DFT results

DFT (PBE) run on PdAuPb8 in #21 (remark: doubtful: the cell and its end members may not have kept one structure) finished: AuPb4–PdPb4 mixing energy (Ccce endmembers as reference) = 0.451 meV per atom